DFT results

crystal	symmetry	system	experiment	functional	remark	net magnetic moment μ [μB/atom]
cubic YFeO3	No. 221	-	-	DFT-PBE	-	0.5
orthorhombic SrCaRu2O6	No. 38	uniaxial strain ε = +0.8% along [001]	-	AM05	doubtful	0.0
Ti2V2Mn2FeCo	P4mm	+2% uniaxial strain along [001]	-	DFT-PBEsol	-	0.1
rock-salt EuS	Fm-3m	-	saturation moment per atom = 3.45 μB	DFT-PBE	-	3.5